Formula, Case, Method, Remark, Result
"amorphous SiOCN (hydrogen content 11 at.%, cell composition Si40O40N18C10H14)", "one HCl molecule, at one cell's bottleneck, in a ring of 9 Si, 2 C, 4 N and 3 O atoms, centred 1.8 Å from the nearest atom of the undisturbed glass, closest contact H to H 1.91 Å", PBE0-D3(BJ) on r²SCAN+rVV10 geometries, "not checked against measurements; the glass is a bond-switching model; for the intact gas, which may also react with the glass", "permeation barrier (highest point on the lowest-barrier path through the glass, relative to the free gas) 0.96 eV; migration energy Em (deepest site to the peak of the lowest-barrier path across the glass) 1.53 eV"
F-doped silicon oxide (SiOF) with 7 at.% F (amorphous Si36F8O68 model), "one Ne atom, at one supercell's bottleneck, ringed by 8 Si and 8 O atoms and centred 2.38 Å from the nearest atom of the empty host, with a closest Ne–O contact of 2.58 Å", rev-vdW-DF2 on r²SCAN+rVV10 geometries, not checked against measurements; the glass is a bond-switching model, "permeation barrier (highest point on the lowest-barrier path through the glass, relative to the free gas) 0.15 eV; migration energy Em (deepest site to the peak of the lowest-barrier path across the glass) 0.24 eV"
amorphous SiO2 with one OH group to six Si (modelled as Si36O75H6), one N2 molecule, r²SCAN+rVV10, "not checked against measurements; the glass is a bond-switching model; in some cells the top is approximate, as no saddle converged, or the barrier is only a lower bound for its path", "median permeation activation energy EP (5 cells, maximum along the most favorable pathway through the glass, measured from the free gas) 0.76 eV; E_top − E_gas for permeation, ZPE included (highest point of the easiest path through the glass above the free-gas level, 5-cell median) 0.80 eV; median diffusion barrier over 5 cells (highest point on the lowest-barrier path through the glass, relative to the lowest-energy site) 1.02 eV; E_diff incl. ZPE (top of easiest path through the glass vs. lowest site, median of 5 cells) 1.04 eV"
OSG (SiCOH) with one methyl group per Si atom (modeled as Si22C22O33H66), "one HCl molecule, in the limiting constriction of one cell, whose centre lies 1.96 Å from the nearest atom of the undistorted network, shortest contact 1.68 Å for H···O", r²SCAN+rVV10, "not checked against measurements; the glass is a bond-switching model; one of the path's saddles is unconfirmed, so the barrier may be too low; a lower path may be missing", "permeation barrier (highest point on the lowest-barrier path through the glass, relative to the free gas) 0.03 eV; migration energy Em (deepest site to the peak of the lowest-barrier path across the glass) 0.48 eV; zero-point energy correction to the permeation barrier 0.06 eV"
Si42C10O64 model of amorphous silicon oxycarbide containing 9 at.% carbon and no hydrogen, "one HCl molecule, at one supercell's bottleneck, ringed by 7 Si and 7 O atoms and centred 2.33 Å from the nearest atom of the empty host, with a closest H–O contact of 2.19 Å", PBE0-D3(BJ) on r²SCAN+rVV10 geometries, "not checked against measurements; the glass is a bond-switching model; for the intact gas, which may also react with the glass", "permeation barrier (highest point on the lowest-barrier path through the glass, relative to the free gas) 1.10 eV; migration energy Em (deepest site to the peak of the lowest-barrier path across the glass) 1.58 eV"
non-crystalline SiO2, "one CO2 molecule, at one supercell's bottleneck, ringed by 9 Si and 9 O atoms and centred 2.4 Å from the nearest atom of the empty host, with a closest C–O contact of 2.53 Å", r²SCAN on r²SCAN+rVV10 geometries, not checked against measurements; a learned potential made the glass, "permeation barrier (highest point on the lowest-barrier path through the glass, relative to the free gas) 0.19 eV; migration energy Em (deepest site to the peak of the lowest-barrier path across the glass) 0.40 eV"
non-crystalline Si3N4, "one Kr atom, at one supercell's bottleneck, ringed by 7 Si and 7 N atoms and centred 1.59 Å from the nearest atom of the empty host, with a closest Kr–N contact of 2.48 Å", rev-vdW-DF2 on r²SCAN+rVV10 geometries, not checked against measurements; a learned potential made the glass; bonds of the glass change, "permeation barrier (highest point on the lowest-barrier path through the glass, relative to the free gas) 9.27 eV; migration energy Em (deepest site to the peak of the lowest-barrier path across the glass) 7.39 eV"
Si27C18O45H54 model of porous organosilicate glass (SiCOH) with two methyls for every three silicon atoms, "one H2 molecule, diffusion bottleneck in a single cell, its center 1.94 Å from the closest atom of the guest-free glass, closest contact d(H···H) = 2.32 Å", r²SCAN+rVV10, "not checked against measurements; the glass is a bond-switching model; one of the path's saddles is unconfirmed, so the barrier may be too low", "permeation barrier (highest point on the lowest-barrier path through the glass, relative to the free gas) 0.01 eV; migration energy Em (deepest site to the peak of the lowest-barrier path across the glass) 0.09 eV; zero-point energy correction to the permeation barrier 0.05 eV"
amorphous SiC:H dielectric whose H atomic fraction is 42% (represented by Si40C44H60), one He atom, r²SCAN+rVV10, not checked against measurements; the glass is a bond-switching model, "median permeation activation energy EP (5 cells, maximum along the most favorable pathway through the glass, measured from the free gas) 0.58 eV; E_top − E_gas for permeation, ZPE included (highest point of the easiest path through the glass above the free-gas level, 5-cell median) 0.63 eV; median diffusion barrier over 5 cells (highest point on the lowest-barrier path through the glass, relative to the lowest-energy site) 0.60 eV; E_diff incl. ZPE (top of easiest path through the glass vs. lowest site, median of 5 cells) 0.62 eV"
OSG (SiCOH) with one methyl group per three Si atoms (modeled as Si30C10O55H30), "one triplet O2 molecule, in the limiting constriction of one cell, whose centre lies 1.66 Å from the nearest atom of the undistorted network, shortest contact 2.32 Å for O···H", r²SCAN+rVV10, "not checked against measurements; the glass is a bond-switching model; the search can miss sites where the gas takes an electron or reacts; what the saddle joins is unconfirmed; the top is approximate, as no saddle converged", "permeation barrier (highest point on the lowest-barrier path through the glass, relative to the free gas) 0.25 eV; migration energy Em (deepest site to the peak of the lowest-barrier path across the glass) 0.50 eV; zero-point energy correction to the permeation barrier 0.04 eV"
non-crystalline InGaZnO4, "one He atom, at the bottleneck of one simulation cell, within a ring of 2 Ga, 2 Zn and 4 O, centered 1.26 Å from the nearest atom of the unperturbed glass, shortest contact He···O 2.07 Å", r²SCAN on r²SCAN+rVV10 geometries, not checked against measurements; a learned potential made the glass; bonds of the glass change; the energy may include a settling of the glass, "permeation barrier (highest point on the lowest-barrier path through the glass, relative to the free gas) 1.80 eV; migration energy Em (deepest site to the peak of the lowest-barrier path across the glass) 1.54 eV"
a-C:H with 36 at.% H (modeled as C96H54), "one CO2 molecule, in the limiting constriction of one cell, whose centre lies 1.79 Å from the nearest atom of the undistorted network, shortest contact 1.90 Å for O···H", rev-vdW-DF2 on r²SCAN+rVV10 geometries, "not checked against measurements; the glass is a bond-switching model; for the intact gas, which may also react with the glass", "permeation barrier (highest point on the lowest-barrier path through the glass, relative to the free gas) 1.25 eV; migration energy Em (deepest site to the peak of the lowest-barrier path across the glass) 1.71 eV"
amorphous SiN:H containing 20 at.% hydrogen (modeled as Si44N62H26), "one Kr atom, diffusion bottleneck in one simulation cell, ring of 7 Si + 7 N, center 1.42 Å from the nearest unperturbed host atom, closest contact d(Kr–H) = 2.19 Å", r²SCAN on r²SCAN+rVV10 geometries, not checked against measurements; the glass is a bond-switching model; bonds of the glass change, "permeation barrier (highest point on the lowest-barrier path through the glass, relative to the free gas) 4.99 eV; migration energy Em (deepest site to the peak of the lowest-barrier path across the glass) 4.20 eV"
non-crystalline HfO2, one Ne atom, PBE0-D3(BJ) on r²SCAN+rVV10 geometries, "not checked against measurements; a learned potential made the glass; in some cells the gas only turns or shifts at the saddle, or a lower path may be missing", "median permeation activation energy EP (5 cells, maximum along the most favorable pathway through the glass, measured from the free gas) 3.06 eV"
B- and P-doped silica glass with B:P:Si = 3:2:14 (simulated as Si28B6P4O75), "one H2 molecule, at the bottleneck of one simulation cell, in a ring of 4 Si, 1 B, 2 P and 7 O atoms, centered 1.96 Å from the nearest atom of the unperturbed glass, shortest contact H–O 2.35 Å", r²SCAN+rVV10, not checked against measurements; the glass is a bond-switching model, "permeation barrier (highest point on the lowest-barrier path through the glass, relative to the free gas) 0.49 eV; migration energy Em (deepest site to the peak of the lowest-barrier path across the glass) 0.62 eV; zero-point energy correction to the permeation barrier 0.13 eV"
phosphosilicate glass with one P to eight Si (modelled as Si32P4O74), "one H2 molecule, at one cell's bottleneck, in a ring of 9 Si, 1 P and 10 O atoms, centred 2.13 Å from the nearest atom of the undisturbed glass, closest contact H to O 2.35 Å", rev-vdW-DF2 on r²SCAN+rVV10 geometries, not checked against measurements; the glass is a bond-switching model, "permeation barrier (highest point on the lowest-barrier path through the glass, relative to the free gas) 0.33 eV; migration energy Em (deepest site to the peak of the lowest-barrier path across the glass) 0.44 eV"